First-principles data

ScPd4Au4 (space group I4/mmm); r²SCAN; magnitude of the Pd quadrupole coupling constant 80.5 MHz; max. NQR freq. (Pd) 23.9 MHz
NiRh3Ga (space group Cmcm); r²SCAN; magnitude of the Ga quadrupole coupling constant 8.92 MHz; max. NQR freq. (Ga) 4.53 MHz
Rb2CuFeCl6 (space group Fm-3m); r2SCAN+U; magnitude of the Cl quadrupole coupling constant 32.0 MHz; max. NQR freq. (Cl) 16.0 MHz
CaGa2O4 (space group Pbcm); r²SCAN; magnitude of the Ga quadrupole coupling constant 47.5 MHz; max. NQR freq. (Ga) 24.2 MHz
CaLaPd2Pt6B2 (space group P6/mmm); r²SCAN; magnitude of the La quadrupole coupling constant 55.1 MHz; max. NQR freq. (La) 11.8 MHz; EFG Vzz (Pd) -8.92 ×10²¹ V/m²; quadrupole asymmetry parameter for palladium 0.00; magnitude of the Pd quadrupole coupling constant 142 MHz; max. NQR freq. (Pd) 42.7 MHz
Sr2NiRuZn6 (space group R-3m); r²SCAN; magnitude of the Ni quadrupole coupling constant 1.39 MHz; max. NQR freq. (Ni) 0.695 MHz; EFG Vzz (Ru) 2.25 ×10²¹ V/m²; quadrupole asymmetry parameter for ruthenium 0.00; magnitude of the Ru quadrupole coupling constant 25.0 MHz; max. NQR freq. (Ru) 7.51 MHz
NaBaP (space group P-62m); r2SCAN+rVV10; magnitude of the Ba quadrupole coupling constant 67.9 MHz; max. NQR freq. (Ba) 34.0 MHz
Rb3Na2I3Cl2 (space group I4/mmm); r2SCAN+rVV10; magnitude of the Cl quadrupole coupling constant 4.62 MHz; max. NQR freq. (Cl) 2.31 MHz
Cu2TaF8 (space group P-3m1); r2SCAN+U; magnitude of the Ta quadrupole coupling constant 1786 MHz; max. NQR freq. (Ta) 383 MHz
BaPtZn2Ga (space group Imm2); r²SCAN; magnitude of the Ga quadrupole coupling constant 20.9 MHz; max. NQR freq. (Ga) 10.4 MHz
Ba2SrPt (space group Pnna); r²SCAN; magnitude of the Sr quadrupole coupling constant 44.1 MHz; max. NQR freq. (Sr) 7.32 MHz
Ti2MnNiPd2Al2 (space group P-4m2); r²SCAN; magnitude of the Mn quadrupole coupling constant 1.67 MHz; max. NQR freq. (Mn) 0.500 MHz; EFG Vzz (Ni) 0.07 ×10²¹ V/m²; quadrupole asymmetry parameter for nickel 0.00; magnitude of the Ni quadrupole coupling constant 0.286 MHz; max. NQR freq. (Ni) 0.143 MHz